First-principles data

r²SCAN with half a core hole predicts that an O atom (neighbours Zn at 1.92 Å (which has 4 O), Zn at 1.97 Å (4 O), Zn at 2.01 Å (4 O), In at 2.29 Å (6 O)) in amorphous indium gallium zinc oxide with an atomic ratio of In:Ga:Zn = 1:1:2 (undefected host, quenched structure no. 6, broadening width 1 eV, energies corrected to reproduce the experimental peak in ZnO) (remark: not checked against measurements; a learned potential made the glass) has a maximum cross-section σ_max of the 1st of 2 O K-edge absorption peaks of 1.04 Mb and an O K-edge absorption cross section at the 2nd of 2 peaks of 0.61 Mb. DLPNO-CCSD(T)/CBS//B3LYP-D4 plus ωB97M-V/SMD solvation gives the aqueous reaction of two HF cleaving the Si-C bond of the SiC-or-SiCO cluster model Si(OH)F₂-CH₂SiH₃ (extra explicit H2O: 3, etchant: 1 mol/L, preassociated, mechanism: associative) (remark: this method missed its lab check; B3LYP-D4 and ωB97M-V disagree, so the saddle may be misplaced) an activation free energy at 25 °C (largest rise from the reactants or any earlier minimum) of 143.4 kJ/mol and a common logarithm of the transition-state theory (TST) rate per bond per second with 1 molar pre-associated etchant at 25 °C of -12.3. HISS predicts that Si on Ga's site with added H near the interface of Al2O3 on Al0.25Ga0.75N(0001) (3.4 Å deep in Al₀.₂₅Ga₀.₇₅N, interface 1, Ga-face (0001) Al₀.₂₅Ga₀.₇₅N/Al₂O₃) (remark: one site in one model; the passivant doesn't stay bonded at the defect; not checked against measurements) has a passivation energy referenced to molecular H₂ (negative = exothermic, E_F at mid-gap of Al₀.₂₅Ga₀.₇₅N) of 1.09 eV. r2SCAN meta-GGA predicts that interstitial H near the interface of ZrO2/SiO2 on Si(001) (0.4 Å into the amorphous ZrO2 from interface 2, the first interface of SiO2 with ZrO2, bonded to 1 O at charge +1, bonded to 2 Zr at charge -1, Fermi level at the VBM of Si, against H2 molecules) (remark: one site in one model; includes a wider rearrangement of the stack; not checked against measurements) has a defect formation energy in charge state +1 of 0.00 eV. r²SCAN molecular dynamics predicts that one impact of a neutral 25 eV Ar atom on clean monoclinic HfO₂(1̄11) surface (impact at θ_i = 30°, aimed 0.55 Å off Hf lying 1.2 Å below the top and 1.68 Å off O lying 0.6 Å below the top, slab held at 0 K) (remark: one trajectory, not a mean) has a final kinetic energy of the remaining atoms after 154 fs of 4.71 eV, a final potential energy gain after 154 fs of 7.70 eV and a total energy absorbed by the damping that represents the bulk at the final time of 154 fs of 0.58 eV. ωB97M-V/SMD//B3LYP-D4 predicts that the transition state in the aqueous cleavage of the Si-H bond of Si(SiH3)3-H (a cluster model of silicon) by water (1 further explicit water, in pure water, direct path with no adduct; at this point: Si-O forms, Si-H breaks and 2 H transfers) has a Si–H(leaving group) Wiberg bond index of 0.45, a q_IAO(central Si) of 0.46 e, an intrinsic atomic orbital (IAO) charge of the departing hydrogen of -0.31 e and a forming-bond Si–O Wiberg index of 0.59. r²SCAN+rVV10 predicts that Ta(NtBu)(NEt2)3 adsorbed on bare β-Si3N4(0001) (associative (non-dissociative) adsorption at 0.67 nm⁻²) (remark: not checked against measurements; the surface is metastable, as it has a lower form) has a binding energy to the surface (negative if bound) of -4.29 eV. rev-vdW-DF2 gives the band of the Ge-Cl stretch of Cl bonded to Ge (one mode per cell) at the reacting site after the step SiH2Cl2(g) → SiH2Cl* + Cl* (at two bonded surface atoms (bare Ge and bare Ge)) on H/Si(110) (H-capped everywhere but the reacting site) (in-plane cell area of 1.3 nm²) (remark: the product may have lower forms; less sure, as it couples to atoms that were held) a vibrational frequency in the harmonic approximation of 347 cm-1. ωB97M-V/SMD//B3LYP-D4 gives the first transition state in the aqueous oxidation of the Si-C bond of Si(OH)2F-CH2SiH3 (a cluster model of SiC or SiCO) by H2O2 (3 further explicit waters, etchant at 1 mol/L, multistep oxidation; at this point: Si-O forms and H transfer) a Si–C(leaving group) Wiberg bond index of 0.75, a q_IAO(central Si) of 1.82 e, an intrinsic atomic orbital (IAO) charge of the departing carbon of -1.12 e and a forming-bond Si–O Wiberg index of 0.36. r2SCAN meta-GGA predicts that an O atom (bonded to 3 Ga and 1 Zn; 2.90 Å from the defect) at interstitial H (charge -1; as a hydroxyl; nearest metals Ga at 2.4 Å, Ga at 2.5 Å, Ga at 2.6 Å, Ga at 3.0 Å and In at 3.1 Å) in amorphous indium gallium zinc oxide with an atomic ratio of In:Ga:Zn = 1:4:1 (remark: such values missed their lab check; a learned potential made the glass; metals trap two of the electrons, and in HSE06 such forms are almost never as stable as charge +1) has a ¹⁷O quadrupole coupling constant (C_Q) of 3.76 MHz and a quadrupolar asymmetry parameter η_Q of 0.85. binary-encounter-Bethe (BEB) theory on G0W0 levels//ωB97X-D3(BJ) predicts that gaseous MgCp(OtBu) (name: (tert-butoxo)(cyclopentadienyl)magnesium) (remark: this method missed its lab check) has a maximum total electron ionization cross section σ_max of 28.3 Å². ωB97M-V//ωB97X-D3(BJ) (ωB97X-V for some structures) predicts that the product complex of the gas-phase ligand exchange MoO(CH3)2Cl2 + Al(CH3)3 → MoO(CH3)3Cl + Al(CH3)2Cl (singlet) (remark: not checked against measurements) has an enthalpy relative to the separated reactants at 298 K of -139.5 kJ/mol. r²SCAN+rVV10 on rescaled rev-vdW-DF2 geometries predicts that inward diffusion of P at the Si-terminated (021) face of the C49 phase of TiSi₂ (axes a < c < b, 1.2 P atoms/nm², from its most stable site up to 2.37 Å deep to that 2.37 to 4.73 Å deep) (remark: not checked against measurements; the real surface would probably be partly covered by its own adatoms; a host atom moved far off its site; metastable, as a structure with a displaced host atom lies over 1 eV lower; the saddle leads to a state with a displaced host atom; not the effective barrier, as the route passes a lower minimum that would trap the atom) has an E_TS − E_IS without zero-point energy of 2.08 eV. r²SCAN+rVV10 gives initially bare α-Al2O3(0001), after replacing 7.3 O per nm² by S (1.37 nm² cell) (remark: a rebuilt layer, which a real surface needn't reach) a highest occupied state of the slab's upper half relative to the vacuum level of -6.53 eV and a lowest empty level of the top half of the slab, measured from vacuum of -3.05 eV. LAK on r²SCAN geometries predicts that an In atom (bonded to 5 O; to 4 O without the defect; 3.53 Å from the defect) at an O vacancy holding one H (charge +1; as H on metal; the missing O was bonded to 2 In and 1 Zn; nearest metals In at 2.0 Å, Zn at 2.1 Å, In at 2.1 Å, Zn at 2.9 Å and Ga at 3.6 Å) in amorphous indium gallium zinc oxide with an atomic ratio of In:Ga:Zn = 2:1:2 (remark: such values missed their lab check, which had only other elements; a learned potential made the glass) has a quadrupole coupling constant C_Q of ¹¹⁵In of 224 MHz. r2SCAN meta-GGA predicts that substitutional cadmium on the indium site (Cd_In) in bixbyite indium sesquioxide (space group Ia3̄) (6-fold O-coordinated In site, mean distance 2.19 Å, total magnetic moment 2 μB for q = +1 and 1 μB for q = 0) (remark: the same atoms are lower as another defect; such values missed their lab check) has an effective vibrational quantum ħΩ at charge +1 along the generalized coordinate Q between charge states +1 and 0 of 28 meV, a ΔE_rel at q = 0, initial geometry q = +1 of 0.38 eV, a dimensionless Huang–Rhys coupling constant S for the defect relaxing in charge state 0 from its charge +1 geometry of 7.9, an effective vibrational quantum ħΩ at charge 0 along the generalized coordinate Q between charge states +1 and 0 of 34 meV and a photoluminescence linewidth at 0 K for recombination of a conduction-band electron with the defect in charge state +1 of 0.35 eV. harmonic transition-state theory on r²SCAN+rVV10//rev-vdW-DF2 gives SiH₃N(CH₃)₂* → SiH₂N(CH₃)₂* + H* on the Si-terminated TaSi₂(101̄2) surface with 3.9 N(CH₃)₂/nm² preadsorbed (in-plane cell area 1.53 nm²) (remark: the same calculation in rev-vdW-DF2 missed its lab check on clean surfaces' barriers; an adsorbed state may be short-lived; it may split as it lands; the layer rearranges into a higher form than its reference, and a lower one may exist; no saddle, as the path falls straight to the products; may be too fast, as any rise to the separated fragments isn't counted) a base-10 logarithm of the forward reaction rate constant in s⁻¹ at 200 °C of 12.0, a base-10 logarithm of the forward reaction rate constant in s⁻¹ at 300 °C of 11.6 and a base-10 logarithm of the forward reaction rate constant in s⁻¹ at 400 °C of 11.3. HISS predicts that substitutional gallium (Ga_Al) near the interface in an amorphous Al₂O₃-on-In₃GaZn₂O₈ stack, both layers amorphous (0.3 Å into the amorphous In3GaZn2O8 from interface 1, at a site bonded to 5 O, Fermi level at the VBM of amorphous In3GaZn2O8, against α-Ga and fcc Al) (remark: one site in one model; a hybrid's energy for a metal is a doubtful reference; not checked against measurements) has a defect formation energy in charge state 0 of 3.07 eV. r2SCAN meta-GGA gives titanium impurity at the CSL Σ5 (210)[001] symmetric tilt boundary in fcc aluminum (Al substitutional site, 2.0 Å off the boundary plane, 1 solute/0.89 nm²) (remark: this method missed its lab check; may depend on the cell's size) an E_seg relative to a substitutional site in bulk Al (negative if bound) of 0.40 eV. RPBE on rescaled rev-vdW-DF2 geometries predicts that F outdiffusion at Mo(321) (stepped surface) (6 F adatoms per cell (10.8 nm⁻²), the most weakly bound one resurfacing from its preferred site at most 2.15 Å deep to its preferred surface site while the rest remain adsorbed) (remark: not checked against measurements; a lower route may have been missed) has an overall energy barrier without zero-point correction of 0.28 eV. HSE06-D3(BJ) on r²SCAN+rVV10 geometries gives one HF molecule on free-standing pristine monolayer InSe (remark: r2SCAN+rVV10 missed its lab check on the few such cases measured) a ΔE_ads in the physisorption well (negative when bound) of -0.167 eV. LAK on r²SCAN geometries gives an In atom (with a share of the trapped electrons; neighbours O at 2.18, 2.19, 2.20 and 2.46 Å; nearest metal Zn at 2.54 Å; 3.93 Å from the defect) at interstitial H (charge -1; as a hydroxyl; nearest metals Zn at 2.3 Å, Zn at 2.5 Å, In at 2.6 Å, In at 2.6 Å and In at 2.8 Å) in amorphous oxide of In and Zn in the atomic ratio 1:2 (remark: such values missed their lab check, which had only other elements; a learned potential made the glass; it may ionize in a larger cell; metals trap two of the electrons, and in HSE06 such forms are almost never as stable as charge +1; includes a lasting rearrangement of the glass) a quadrupole coupling constant C_Q of ¹¹⁵In of -283 MHz and a quadrupolar asymmetry parameter η_Q of 0.19. r2SCAN meta-GGA gives a Si dangling bond (backed by three C) with added OH near the interface of nitrided SiO2 on the polar faces of 4H-SiC (4H-SiC (0001) Si-face/SiO₂ after nitridation, interface 1, 0.7 Å into the 4H-SiC) (remark: one site in one model; its depth differs with its charge; this method missed its lab check) a bond length O-H (q = 0) of 0.964 angstrom, a harmonic ν(O-H) at charge state 0 of 3780 cm-1, an O-H stretch wavenumber with anharmonic correction, charge 0 of 3606 cm-1, a harmonic O–deuterium stretch wavenumber, q = 0 of 2752 cm-1 and an anharmonic ν(O-D), q = 0 of 2659 cm-1. DFT-LDA predicts that rutile TiO₂ with 1 Ti replaced by Mg and 1 oxygen vacancy in a supercell of 8 formula units (pseudomorphic (110) film on RuO₂, lowest-energy arrangement identified, space group P1, parent rutile axes, a ≤ b) (remark: not checked against measurements; for one orientation of the dopants; the film keeps a shear from its dopants' order) has an a-axis length of 4.469 angstrom, a lattice constant b of 4.473 angstrom and a lattice constant c of 3.078 angstrom.